Calculated properties

Calculations on the Pt(111)/w-Al$_{0.67}$Sc$_{0.33}$N(0001)/Pt(111) capacitor in short circuit (8 cation planes thick, ordered alloy with zigzag chains of the rarer cation, fcc Pt strained to fit the film, single domain, with 1/3 F added for each outermost cation at its top interface, polarized away from the top interface) with RPBE on r2SCAN+rVV10 geometries (remark: not checked against measurements; an interface reacted) yield an out-of-plane electric field E$_{film}$ (negative if opposed to the polarization P) of 0.6 MV/cm. Calculations on an O atom (bonded to 3 Ga and 1 Zn; 3.99 Å from the defect) at an O vacancy holding two H (charge +2; as one H on metal and a hydroxyl; the missing O was bonded to 2 Ga and 1 Zn; nearest metals Ga at 1.8 Å, Ga at 2.1 Å, Zn at 2.5 Å, Ga at 2.9 Å and Ga at 3.1 Å) in amorphous Ga-Zn oxide (Ga:Zn = 5:1) with LAK on r2SCAN geometries (remark: such values missed their lab check; a learned potential made the glass) yield a ¹⁷O quadrupolar coupling constant C_Q of -2.45 MHz.